DFT results

We ran r2SCAN+rVV10 on InMo3Se3 (space group P63/m) and found that its magnitude of the Mo quadrupole coupling constant is 3.52 MHz, its highest-frequency Mo NQR line is 0.974 MHz, its principal component of the electric field gradient at the selenium site is -7.29 ×10²¹ V/m² and its η_Q(Se) is 0.69.